With PW6B95-D3(BJ)//ωB97X-D3(BJ), we obtain for gaseous Rh(NH2)3F3 (remark: spin-contaminated) an energy of the quartet relative to the doublet of 13.4 kJ/mol.

With ωB97X-D3(BJ), we obtain for the transition state of the gas-phase protolysis SiH(N(CH3)2)3 + N2H4 → Si(N(CH3)2)3(NHNH2) + H2 (singlet path) an imaginary frequency magnitude of 1277 1/cm, a Si–H bond length (additional bond between the reactants) of 1.99 angstrom, a bond order (Mayer) of the additional Si···H bonding interaction between the reactants of 0.16 and a net Hirshfeld charge on the first reactant moiety of -0.12 e.

With HSE06, we obtain for C on O's site next to Ga on Hf's site in HfZrO4 (Pc) (an ordered alloy, in its lowest form at each charge) (remark: its two charges lie on unlike sites or axes; not checked against measurements) a Fermi level above EV at which the stable charge state changes between +3 and +1, for a hydrostatic volume change of -1.5% of 3.009 eV, a Fermi level above EV at which the stable charge state changes between +3 and +1, for a hydrostatic volume change of +1.5% of 3.099 eV, a CTL (+3/+1) referenced to the valence band edge, -2% in-plane biaxial strain on (001) of 2.757 eV, a CTL (+3/+1) referenced to the valence band edge, +2% in-plane biaxial strain on (001) of 3.305 eV, a CTL (+3/+1) referenced to the valence band edge at -1% strain, uniaxial loading along [100] of 2.967 eV and a CTL (+3/+1) referenced to the valence band edge at +1% strain, uniaxial loading along [100] of 3.137 eV.

With r2SCAN molecular dynamics, we obtain for the recoil ejection of Si from the surface of clean β-Si3N4 (0001) surface after reconstruction (kick 25° from the outward normal at a random open azimuth to the Si atom, which has 3 Si-N bonds to the surface and lies 0.66 Å below the highest atom, 1.50 nm² cell at 0 K, one trajectory after a recoil of 19.74 eV, the departing fragment being the kicked atoms with any ligands that hung on them, less any that have broken away) a normal-component kinetic energy of the leaving fragment at 44.63 fs of 2.77 eV, a normal-component kinetic energy of the leaving fragment at 58.71 fs of 0.65 eV, a normal-component kinetic energy of the leaving fragment at 76.83 fs of 2.73 eV and a normal-component kinetic energy of the leaving fragment at 93.91 fs of 0.38 eV.

Calculations on the point defect Co_{Al} in wurtzite AlN (charge +1, spin 5/2, about C3v symmetry, nucleus: Al with 4 N at 1.88 to 1.92 Å, 3.13 Å from the atom with the most spin, mean of 6 alike) with r2SCAN on HSE06 geometries yield a quadrupole coupling constant CQ(²⁷Al) of 3.70 MHz and a Voronoi spin population of the atom of 0.013 electrons.

Calculations on P on Ge's site next to S on Ge's site in diamond-cubic Ge (Fd-3m) (at the measured lattice, charge +1, C3v symmetry, local vibrational mode: the 2nd highest of 2, 2-fold degenerate) with PBEsol yield a harmonic frequency calculated in the 64-atom host supercell with one k-point of 294 1/cm.

Calculations on the band of the Si-O stretch of OH bonded to Si (3 modes per cell) at the reacting site before the step O-H* + SiMe3Cl → O-SiMe3* + HCl on amorphous SiO2 with 4.1 OH per nm² (1.5 nm² cell) with r2SCAN+rVV10 (remark: one small patch, and a learned potential made the glass) yield a mean internuclear distance r of the bonds taking part in the stretch of 1.618 angstrom, a Cartesian IFC between the bonded atoms in the bond direction of 28.5 eV/Å² and a contrib. of named motion to band of 73 %.

With DD-r2SCAN, we obtain for the In_{Hf}–Nb_{Hf} pair in m-HfO2 (in its lowest form at each charge) (remark: not checked against measurements) a V_rel (q = 0) of -0.6 Å3, a slope of the defect formation energy versus biaxial strain in the (001) plane (tensile positive) for charge state 0 of 45 meV/% and a strain derivative of the defect formation energy under uniaxial tension along [100], charge state 0 of 11 meV/%.

Calculations on the post-reactive complex in the gas-phase abstraction reaction of RhH(PF3)4 with NH2 to give Rh(PF3)4 and NH3 (doublet) with ωB97X-D3(BJ) yield an interatomic distance R(Rh-H) for the bond cleaved during the reaction of 3.19 angstrom, a Rh-H Mayer bond order (bond broken by the reaction) of 0.00, a distance between the N and H atoms that become bonded in the reaction of 1.01 angstrom and a Mayer bond order of the N–H bond formed in the reaction of 0.98.

Calculations on the recoil ejection of InBr from the surface of initially bare amorphous InGaZnO4, then modified (O replaced by 2 Br: 3.4 per nm²) (kick along the outward normal to the group InBr as a whole, which has 3 In-O and 2 In-Br bonds to the surface and whose In lies 1.86 Å below the highest atom, 1.16 nm² cell at 0 K) with r2SCAN+rVV10 on r2SCAN geometries (remark: not checked against measurements; a learned potential made the glass) yield a neutral InBr removal energy at frozen geometry of 7.02 eV.

Calculations on Au on C's site in C (Fd-3m) (charge +2, spin 1/2, about C3v symmetry, nucleus: C with 4 C at 1.50 to 1.56 Å and 1 Au at 2.54 Å, 1.5 Å from the atom with the most spin, mean of 3 alike) with r2SCAN on HSE06 geometries (remark: in a test radical the isotropic part was over 25% off the all-electron value) yield a ¹³C isotropic hyperfine parameter a_iso of -18.2 MHz and a ¹³C anisotropic hyperfine parameter b (A∥ = a + 2b) of 1.65 MHz.

With rev-vdW-DF2, we obtain for CH3CH2I* on Rh(111) at an acac precoverage of 1.9 nm⁻² (1.57 nm² cell, acac: acetylacetonate) (remark: this method missed its lab check on clean surfaces; the clean surface's cell may differ in width) a ΔΔE_ads vs. clean surface (positive = weaker binding) of 0.20 eV.

With PBEsol on HSE06 geometries, we obtain for the Si_{Ga}–Vac_{Ga} pair in 3C-GaP (charge 0, spin 1, about Cs symmetry, nucleus: P with 3 Ga at 2.33 to 2.35 Å, 3.59 Å from the atom with the most spin) a Voronoi spin population of the atom of 0.146 electrons.

With r2SCAN ΔSCF on r2SCAN+rVV10 geometries, we obtain for an N atom (bonded to H, C and Si, and to Mo of the surface; one of 2 alike) of intact adsorbed SiH2(NHtBu)2 on clean Mo(110) (coverage 0.65 per nm²) (remark: its lab check passed, but had no case like this; at best metastable, as a reacted form is lower) a N 1s binding energy (referenced to the Fermi level, calibrated to one measured line) of 398.78 eV.

Calculations on CH3C(C)C(C)CH2* → CH2C(C)C(C)CH2* + H* on Al/Ru-terminated RuAl(110) with rev-vdW-DF2 (remark: this method missed its lab check) yield an activation energy from the adsorbed reactant of 0.67 eV.

With r2SCAN ΔSCF on r2SCAN+rVV10 geometries, we obtain for a C atom (bonded to 3 H and C; one of 9 alike) of intact adsorbed Ta(NtBu)(NEt2)3 on bare (100)-oriented silicon surface with asymmetric dimers in a primitive (2×2) pattern (coverage 0.42 per nm²) (remark: its lab check passed, but had no case like this; at best metastable, as a reacted form is lower) a BE(C 1s) relative to E_vac of the surface prior to adsorption (single-line experimental calibration) of 290.29 eV.

Calculations on a C atom (bonded to 3 H and C; one of 4 alike) of intact adsorbed SiH3(NiPr2) on clean m-ZrO2(-111) (coverage 0.75 per nm²) with r2SCAN+rVV10 yield a d(C–H) of 1.09 angstrom, a C–C bond length of 1.53 angstrom and a z coordinate relative to the highest non-hydrogen atom of the slab without adsorbate of 3.7 angstrom.

With HSE06+rVV10 on r2SCAN+rVV10 geometries, we obtain for Y adatom on free-standing h-BN monolayer with one 90°-rotated bond (Stone-Wales defect) (where it lands from above, in a periodic sheet of 72 atoms) (remark: the atom heals the defect) an E_HOMO − E_vac (atom side) of -3.60 eV and an ε_LUMO relative to E_vac on the atom's side of -2.23 eV.

Calculations on one H2 molecule in amorphous ZnSnO3 (at one cell's bottleneck, centred 1.38 Å from the nearest atom of the undisturbed glass, closest contact H to Zn 1.87 Å) with rev-vdW-DF2 on r2SCAN+rVV10 geometries (remark: not checked against measurements; a learned potential made the glass; bonds of the glass change; for the intact gas, which may also react with the glass; the gas reacts beyond the saddle; the energy may include a settling of the glass) yield an ETS − E_gas for permeation (TS: highest point of the easiest path through the glass, gas: free-gas reference state) of 1.65 eV and an energy barrier for diffusion along the easiest path through the glass (highest point minus lowest-energy site) of 1.29 eV.

Calculations on a Ga atom (bonded to 4 O at 1.79 to 1.89 Å) in amorphous Ga-Zn-O with Ga:Zn = 1:2 (defect-free, quenched sample 6) with r2SCAN with semicore states (remark: such values missed their lab check; a learned potential made the glass; the sign means little, as η is near 1) yield a ⁷¹Ga quadrupolar coupling constant C_Q of -19.8 MHz.

With r2SCAN+rVV10 on rescaled rev-vdW-DF2 geometries, we obtain for Pt in place of one N atom in the top plane of the TiN(100) surface (Pt relaxes off the site) (remark: the same calculation in rev-vdW-DF2 missed its lab check on pure metals) a substitutional formation energy of Pt on the N site relative to bulk Pt and NH3(g) − 3/2 H2 of 1.62 eV and a ΔE_seg (this site minus the equivalent site at 4.3 Å depth) of -4.98 eV.

Calculations on an O atom (of a hydroxyl; neighbours Ga at 1.87 Å (which has 4 O), Ga at 1.94 Å (5 O); H at 0.997 Å; 1.0 Å from the defect) at an O vacancy holding two H (charge +2; as one H on metal and a hydroxyl; the missing O was bonded to 3 Ga; nearest metals Ga at 1.9 Å, Ga at 2.0 Å, Ga at 2.4 Å, In at 3.3 Å and Ga at 3.3 Å) in amorphous In-Ga-O with In:Ga = 1:1 with HSE06 on r2SCAN geometries (remark: such values missed their lab check; a learned potential made the glass; the sign means little, as η is near 1) yield an oxygen-17 quadrupolar coupling C_Q of 6.53 MHz and a ηQ of 0.87.

With ωB97M-V/SMD//B3LYP-D4, we obtain for aqueous cleavage of the Hf-O bond in Hf(OH)3-OTi(OH)3 (cluster model of doped or mixed HfO2) by H2O2 with its O-O bond intact (3 further explicit waters, etchant at 1 mol/L, a path on which the metal first binds the new group) (remark: this method missed its lab check; the metal has fewer neighbors than in many solids, so may react far more easily than its film; the metal may hold too few waters; ωB97M-V's barriers on metals are below measured ones; forms with a further bridge, which can be much lower, were left out) a largest free energy barrier at 25 °C measured from the reactants or any preceding minimum of 57.7 kJ/mol and a log₁₀(k_TST/s⁻¹) per bond (25 °C, [etchant] = 1 M) of 2.7.

Calculations on a Zn atom (bonded to 5 O; 3.71 Å from the defect) at interstitial H (charge -1; as H on metal; nearest metals Zn at 1.6 Å, In at 1.8 Å, Zn at 2.3 Å, Zn at 3.3 Å and In at 3.4 Å) in amorphous In-Zn-O with In:Zn = 1:2 with r2SCAN (remark: such values missed their lab check; a learned potential made the glass; usually not the lowest form at this charge; the sign means little, as η is near 1) yield a ⁶⁷Zn NMR quadrupolar coupling parameter C_Q of -24.9 MHz and a ηQ of 0.96.

With r2SCAN+rVV10//rev-vdW-DF2, we obtain for the reaction Ni(PF3)4(g) + SiH3N(CH3)2(g) → NiSi(s) + 4 PF3(g) + CH3NCH2(g) + 2 H2(g) (remark: this method missed its lab check, putting depositions too far uphill) a free energy of reaction, ΔGr, at 200 °C and a partial pressure of 1 bar for each gas of -0.79 eV, a free energy of reaction, ΔGr, at 300 °C and a partial pressure of 1 bar for each gas of -1.51 eV and a free energy of reaction, ΔGr, at 400 °C and a partial pressure of 1 bar for each gas of -2.22 eV.

With r2SCAN ΔSCF on r2SCAN+rVV10 geometries, we obtain for an F atom (in F4W; bonded to W, and to W of the surface; F-W 1.98 Å, F-surface W 2.27 Å; one of 2 alike) of the adsorbed product of the step WF5* → WF4* + F* (earlier: WF6 dissociates at its bond to F) on clean W(110) (coverage 0.88 per nm²) (remark: its lab check passed, but had no case like this; the product may have lower forms) a F 1s binding energy (referenced to the Fermi level, calibrated to one measured line) of 684.89 eV.

Calculations on the point defect Ba_{Si} in Si2CN4 (Aea2) (with the pure elements as reservoirs) with r2SCAN with HSE06 band edges (remark: not converged with the cell's size; not checked against measurements) yield a defect formation energy at mid-gap of 2.35 eV and a defect charge state q (EF at midgap) of -2 e.

With PBEsol on HSE06 geometries, we obtain for the Al_{Ga}–Zn_{Ga} pair in hexagonal GaN (charge 0, spin 1/2, about C1 symmetry, nucleus: Ga with 4 N at 1.93 to 1.96 Å, 1.95 Å from the atom with the most spin, the highest in isotropic coupling's size of 3 such) (remark: the isotropic part lacks core polarization) a Fermi contact term for ⁶⁹Ga of -45.8 MHz and a b(⁶⁹Ga) (axial hf term, A∥ = a + 2b) of 1.79 MHz.

With harmonic transition-state theory on optB88-vdW//rev-vdW-DF2, we obtain for the reaction Ni(CH2CHCH2)(Cp)* → Ni(CH2CHCH)(Cp)* + H* on Ni-terminated δ-Ni2Si(100) (axes b < a < c) precovered with 22.9 Ni per nm² (1.05 nm² cell) (remark: the same calculation in rev-vdW-DF2 missed its lab check on clean surfaces' barriers; the barrier may be too high, as the path starts above the reactants' lowest state; the program warned about an electronic state; may be too fast, as any rise to the separated fragments isn't counted) a log10 of the reactive sticking probability at 300 °C of 0.0.

Calculations on AlHCp adsorbed on Al-terminated NiAl(100) with RPBE//rev-vdW-DF2 (remark: the same calculation in rev-vdW-DF2 missed its lab check; an adsorbate's ring lies on the surface, and has nearly left its metal) yield a formation energy relative to Al(s), CH4(g) and H2(g) of 5.43 eV.

With B3LYP-D4/C-PCM, we obtain for the first transition state in the aqueous cleavage of the Si-O bond of Si(OH)3-OSi(CH3)3 (a cluster model of a silylated oxide or low-k film) by HF (3 further explicit waters, etchant at 1 mol/L, associative path; at this point: Si-F forms and 2 H transfers) a Si(central)–O(leaving) bond length of 1.641 angstrom, an imaginary frequency magnitude of 505 1/cm, a silicon–fluorine separation along the forming bond of 1.891 angstrom and an attack angle relative to the bond to the leaving group of 86 deg.

Calculations on the ligand transfer F* + BCl3 → Cl* + BFCl2, which hands Cl to a top Al atom (originally bonded to 5 F; already with 2 Cl in place of as many F) on α-AlF3(01-12), 5c site (1.92 nm² cell) with HSE06-D3(BJ)//r2SCAN+rVV10 (remark: not checked against measurements) yield an adsorption energy of the unreacted molecule (negative = exothermic) of -1.04 eV.